First-principles data

Compound; System; Functional; Remark; Result
aqueous equilibrium [CoCl3(H2O)3]⁻ + Cl⁻ ⇌ [CoCl4]²⁻ + 3 H2O; -; LC-ωPBE-D3(BJ)/SMD//B3LYP-D4 with no outer waters; "the same calculation in ωB97M-V/SMD missed its lab check; the method's mean absolute error on like measurements is 8.8 log units"; lg K for complex formation at 25 °C 12.5
the aqueous equilibrium [Fe(H2O)6]³⁺ + Br⁻ ⇌ [FeBr(H2O)5]²⁺ + H2O; -; ωB97M-V/C-PCM//B3LYP-D4 with no outer waters; the same calculation in ωB97M-V/SMD missed its lab check; lg K for complex formation at 25 °C 13.0
substitution of NH3 for H2O in aqueous [VO(H2O)5]²⁺ to form [VO(NH3)(H2O)4]²⁺; -; ωB97M-V/C-PCM//B3LYP-D4 with no outer waters; the same calculation in ωB97M-V/SMD missed its lab check; lg K for complex formation at 25 °C 7.4
the aqueous equilibrium [Ni(H2O)6]²⁺ + HS⁻ ⇌ [Ni(HS)(H2O)5]⁺ + H2O; ligand, in any protonation state: sulfide; PBE0-D3(BJ)/SMD//B3LYP-D4 with no outer waters; "the same calculation in ωB97M-V/SMD missed its lab check; the method's mean absolute error on like measurements is 8.8 log units"; lg K for complex formation at 25 °C 11.9
reaction of [Cr(H2O)6]³⁺ with H2PO4⁻ in water to give [Cr(H2PO4)(H2O)5]²⁺ and H2O; ligand, in any protonation state: phosphate; LC-ωPBE-D3(BJ)/SMD//B3LYP-D4 with no outer waters; "the same calculation in ωB97M-V/SMD missed its lab check; the method's mean absolute error on like measurements is 8.8 log units"; lg K for complex formation at 25 °C 11.4
ligand substitution [Co(H2O)6]³⁺ + SO4²⁻ → [Co(SO4)(H2O)5]⁺ + H2O in water; ligand, in any protonation state: sulfate; LC-ωPBE-D3(BJ)/SMD//B3LYP-D4 with no outer waters; "the same calculation in ωB97M-V/SMD missed its lab check; the method's mean absolute error on like measurements is 8.8 log units"; lg K for complex formation at 25 °C 20.2
aqueous-phase ligand exchange [Cu(C6H4O2)(H2O)2] + C6H4O2²⁻ → [Cu(C6H4O2)2]²⁻ + 2 H2O; ligand, in any protonation state: catecholate; ωB97M-V/C-PCM//B3LYP-D4 with no outer waters; "the same calculation in ωB97M-V/SMD missed its lab check; a ligand is largely a radical, so the oxidation state is only formal"; lg K for complex formation at 25 °C 32.5
reaction of [Al(H2O)6]³⁺ with C7H5O2⁻ in water to give [Al(C7H5O2)(H2O)5]²⁺ and H2O; ligand, in any protonation state: benzoate; LC-ωPBE-D3(BJ)/SMD//B3LYP-D4 with no outer waters; "the same calculation in ωB97M-V/SMD missed its lab check; the method's mean absolute error on like measurements is 8.8 log units"; lg K for complex formation at 25 °C 13.1
the aqueous equilibrium [Ru(NH2OH)(H2O)5]³⁺ + NH2OH ⇌ [Ru(NH2OH)2(H2O)4]³⁺ + H2O; ligand, in any protonation state: hydroxylamine; LC-ωPBE-D3(BJ)/SMD//B3LYP-D4 with no outer waters; "the same calculation in ωB97M-V/SMD missed its lab check; the method's mean absolute error on like measurements is 8.8 log units"; lg K for complex formation at 25 °C 8.7
stepwise complex formation reaction [ZrF2(H2O)6]²⁺ + F⁻ ⇌ [ZrF3(H2O)5]⁺ + H2O in aqueous medium; -; PBE0-D3(BJ)/SMD//B3LYP-D4 with 12 explicit outer waters; "the same calculation in ωB97M-V/SMD missed its lab check; the method's mean absolute error on like measurements is 2.2 log units"; lg K for complex formation at 25 °C 2.1
formation of [SiF5(H2O)]⁻ from [SiF4(H2O)2] and F⁻ in water with release of H2O; -; PBE0-D3(BJ)/SMD//B3LYP-D4 with no outer waters; "the same calculation in ωB97M-V/SMD missed its lab check; the method's mean absolute error on like measurements is 8.8 log units"; lg K for complex formation at 25 °C 21.7
ligand-exchange equilibrium [Al(H2O)6]³⁺ + C6H5O3⁻ ⇄ [Al(C6H5O3)(H2O)4]²⁺ + 2 H2O in aqueous medium; ligand, in any protonation state: maltolate; PBE0-D3(BJ)/SMD//B3LYP-D4 with 12 explicit outer waters; "the same calculation in ωB97M-V/SMD missed its lab check; the method's mean absolute error on like measurements is 2.2 log units"; lg K for complex formation at 25 °C 13.4
the aqueous equilibrium [In(H2O)6]³⁺ + S2O3²⁻ ⇌ [In(S2O3)(H2O)5]⁺ + H2O; ligand, in any protonation state: thiosulfate; r2SCAN-D4/SMD//B3LYP-D4 with 12 explicit outer waters; "the same calculation in ωB97M-V/SMD missed its lab check; the method's mean absolute error on like measurements is 1.9 log units; a structure keeps a stray imaginary mode"; lg K for complex formation at 25 °C 5.4
reaction [Zn(NH3)4]²⁺ + NH3 ⇌ [Zn(NH3)5]²⁺ in aqueous solution; -; PBE0-D3(BJ)/SMD//B3LYP-D4 with no outer waters; "the same calculation in ωB97M-V/SMD missed its lab check; the method's mean absolute error on like measurements is 8.8 log units"; lg K for complex formation at 25 °C -1.1
[Au(NH3)(H2O)]⁺(aq) + NH3(aq) ⇌ [Au(NH3)2]⁺(aq) + H2O; -; r2SCAN-D4/SMD//B3LYP-D4 with 12 explicit outer waters; "the same calculation in ωB97M-V/SMD missed its lab check; the method's mean absolute error on like measurements is 1.9 log units"; lg K for complex formation at 25 °C 11.1
aqueous complex formation ([Ni(H2O)6]^2+ + C3H6NO3^- = [Ni(C3H6NO3)(H2O)4]^+ + 2 H2O); ligand, in any protonation state: L-serinate; ωB97M-V/SMD//B3LYP-D4 with 12 explicit outer waters; "this method missed its lab check; the method's mean absolute error on like measurements is 1.8 log units"; "lg K for complex formation at 25 °C 10.5; standard Gibbs free energy of reaction at 25 °C -59.7 kJ/mol"
[Cu(H2O)4]⁺(aq) + NH3(aq) ⇌ [Cu(NH3)(H2O)2]⁺(aq) + 2 H2O; -; ωB97M-V/SMD//B3LYP-D4 with no outer waters; "this method missed its lab check; the method's mean absolute error on like measurements is 8.1 log units"; "lg K for complex formation at 25 °C 9.1; standard Gibbs free energy of reaction at 25 °C -51.7 kJ/mol"
substitution of C6H5N3 for H2O in aqueous [Pt(H2O)4]²⁺ to form [Pt(C6H5N3)(H2O)3]²⁺; ligand, in any protonation state: benzotriazole; PBE0-D3(BJ)/SMD//B3LYP-D4 with 12 explicit outer waters; "the same calculation in ωB97M-V/SMD missed its lab check; the method's mean absolute error on like measurements is 2.2 log units"; lg K for complex formation at 25 °C 11.5
complex-formation step [Cu(H2O)4]⁺ + CHO2⁻ → [Cu(CHO2)(H2O)3] + H2O in aqueous medium; ligand, in any protonation state: formate; r2SCAN-D4/SMD//B3LYP-D4 with 12 explicit outer waters; "the same calculation in ωB97M-V/SMD missed its lab check; the method's mean absolute error on like measurements is 1.9 log units"; lg K for complex formation at 25 °C 2.2
aqueous-phase ligand substitution [Hg(H2O)6]²⁺ + C3H2O4²⁻ → [Hg(C3H3O4)(OH)(H2O)2] + 3 H2O; ligand, in any protonation state: malonate; r2SCAN-D4/SMD//B3LYP-D4 with no outer waters; "the same calculation in ωB97M-V/SMD missed its lab check; the method's mean absolute error on like measurements is 8.8 log units"; lg K for complex formation at 25 °C 19.0
reaction of [Au(H2O)4]³⁺ with C2H2N3⁻ in water to give [Au(C2H3N3)(OH)(H2O)2]²⁺ and H2O; ligand, in any protonation state: 1,2,4-triazole; PBE0-D3(BJ)/SMD//B3LYP-D4 with no outer waters; "the same calculation in ωB97M-V/SMD missed its lab check; the method's mean absolute error on like measurements is 8.8 log units"; lg K for complex formation at 25 °C 48.7
complex formation step C3H4N2 + [Ga(H2O)6]³⁺ ⇌ [Ga(C3H4N2)(H2O)5]³⁺ + H2O in aqueous medium; ligand, in any protonation state: imidazole; ωB97M-V/SMD//B3LYP-D4 with 12 explicit outer waters; "this method missed its lab check; the method's mean absolute error on like measurements is 1.8 log units"; "lg K for complex formation at 25 °C 4.7; standard Gibbs free energy of reaction at 25 °C -26.5 kJ/mol"
ligand-exchange equilibrium [Al(H2O)6]³⁺ + C6H8N3O2⁻ ⇄ [Al(C6H8N3O2)(H2O)3]²⁺ + 3 H2O in aqueous medium; ligand, in any protonation state: L-histidinate; r2SCAN-D4/SMD//B3LYP-D4 with no outer waters; "the same calculation in ωB97M-V/SMD missed its lab check; the method's mean absolute error on like measurements is 8.8 log units"; lg K for complex formation at 25 °C 25.2
aqueous equilibrium [Au(H2O)2]⁺ + SO3²⁻ ⇌ [Au(SO3)(H2O)]⁻ + H2O; ligand, in any protonation state: sulfite; PBE0-D3(BJ)/SMD//B3LYP-D4 with no outer waters; "the same calculation in ωB97M-V/SMD missed its lab check; the method's mean absolute error on like measurements is 8.8 log units"; lg K for complex formation at 25 °C 32.7